Computed values

Formula	Symmetry	Case	Theory	Adsorption energy of CO by HSE06+D4 [eV]
In₂GeI₈ (110)	C2/m, no. 12	-	the study of adsorption in HSE06+D4 (starting from r2SCAN+rVV10's structures)	-0.13
PdCu₄₇Ge₆ (001)	P1, no. 1	-	the study of adsorption in HSE06+D4 (starting from r2SCAN's structures)	-0.76
defect chalcopyrite CoGa₂S₄ (100)	-	slab: large	the study of adsorption in HSE06+D4 (starting from r2SCAN+rVV10's structures)	-1.01
Pd₂SiSe₄ (110)	I4/m, no. 87	slab: large	the study of adsorption in HSE06+D4 (starting from r2SCAN's structures)	-1.34
BeZnGeSiAs₄ (110)	I-4, no. 82	slab: large	the study of adsorption in HSE06+D4 (starting from r2SCAN's structures)	-0.94
NaCuReCl₆ (001)	P2₁, no. 4	slab: large	the study of adsorption in HSE06+D4 (starting from r2SCAN+rVV10's structures)	-0.76
Sc₂Te₃ (101)	C2/c, no. 15	-	the study of adsorption in HSE06+D4 (starting from r2SCAN's structures)	-0.80
BaHfSe₃ (101)	Pnma, no. 62	-	the study of adsorption in HSE06+D4 (starting from r2SCAN+rVV10's structures)	-0.39
AgInW₂O₈ (010)	P2/c, no. 13	slab: large	the study of adsorption in HSE06+D4 (starting from r2SCAN's structures)	-0.57
ZnBeTe2	P-4m2	(112) surface	the study of adsorption in HSE06+D4 (starting from r2SCAN's structures)	-0.88
ordered PdGa₀.₅Al₀.₅Ge₂Ir₂Te₃ (100)	P2₁, no. 4	slab: large	the study of adsorption in HSE06+D4 (starting from r2SCAN+rVV10's structures)	-0.72
Ag₂MoO₄ (010)	Pnma, no. 62	slab: large	the study of adsorption in HSE06+D4 (starting from r2SCAN+rVV10's structures)	-0.83
LaYCu₂O₂Se₂ (001)	Pmma, no. 51	slab: large	the study of adsorption in HSE06+D4 (starting from r2SCAN's structures)	-0.83
CuGaSiTe₄ (100)	I-4, no. 82	-	the study of adsorption in HSE06+D4 (starting from r2SCAN's structures)	-0.76
AgAlGeS₄ (110)	I-4, no. 82	slab: large	the study of adsorption in HSE06+D4 (starting from r2SCAN's structures)	-0.25
SmTaON2	P212121	(100) surface	the study of adsorption in HSE06+D4 (starting from r2SCAN's structures)	-1.70
ReCl₃ (0001)	R-3m, no. 166	-	the study of adsorption in HSE06+D4 (starting from r2SCAN+rVV10's structures)	-0.16
AgBe₂AlTe₄ (110)	I-4, no. 82	slab: large	the study of adsorption in HSE06+D4 (starting from r2SCAN+rVV10's structures)	-0.97
HgAl2S4	Fd-3m	(311) surface	the study of adsorption in HSE06+D4 (starting from r2SCAN+rVV10's structures)	-0.77
LuCuMg₂W₄O₁₆ (010)	P2/c, no. 13	slab: large	the study of adsorption in HSE06+D4 (starting from r2SCAN's structures)	-0.41
beta-Hg₂MoO₄ (102)	-	-	the study of adsorption in HSE06+D4 (starting from r2SCAN+rVV10's structures)	-0.20
KLi2P	Pmmn	(001) surface, slab: large	the study of adsorption in HSE06+D4 (starting from r2SCAN's structures)	-0.45
perovskite SrHfS3	Pnma	(100) surface, slab: large	the study of adsorption in HSE06+D4 (starting from r2SCAN+rVV10's structures)	-0.72
half-Heusler TiPtGe (100)	-	slab: large	the study of adsorption in HSE06+D4 (starting from r2SCAN+rVV10's structures)	-2.15